Q: What does r²SCAN give for Nb-site Sn in monoclinic Ba2LaNbO6 in C2/m, No. 12 (25% Sn doping)?
A: The total magnetic moment per cell is 1 μB and the largest single-site spin moment (m_max) is 0.111 μB.

Q: What does r²SCAN give for Mg-site Al in triclinic Ga2MgSe2Te2 in P1, No. 1 (on 1 of 5 sublattice sites) (remark: doubtful)?
A: The energy of substitution is 2.07 eV.

Q: What does HISS give for orthorhombic CaGa6Ni2Pd2 in Amm2, No. 38?
A: The calculated band-gap energy is 0.00 eV.

Q: What does PBEsol+DMFT give for Co-site Ni in tetragonal CoInRhTi in I-4m2, No. 119 (on 1 of 8 sublattice sites)?
A: The maximum long-time d-shell magnetic moment in the paramagnetic phase is 0.674 μB and the largest instantaneous d-shell moment m_inst is 1.565 μB.